Calculations on Sr2Cu2S3 (C2/m) with DFT (r2SCAN) yield a m_e* at 3° from the ab-plane normal of 0.30 m_0, an electron effective mass along b of 0.48 m_0 and a m_e* at 3° from a of 0.96 m_0.
With DFT (r2SCAN), we obtain for CuCdVO4 (Cmcm) a conduction-band effective mass along c of 3.6 m_0, an effective electron mass in the a direction of 13 m_0 and an electron effective mass along b of 29 m_0.
With DFT (r2SCAN), we obtain for tetragonal Ca2 N1 Sb1 Sr1 (P4/mmm, No. 123) a m_e* in the ab plane of 0.36 m_0 and a conduction-band effective mass along c of 0.17 m_0.
With r2SCAN+rVV10, we obtain for rhombohedral Bi6 Sn1 Te10 (R-3m, No. 166) a m_e* in the ab plane of 0.17 m_0 and a conduction-band effective mass along c of 3.0 m_0.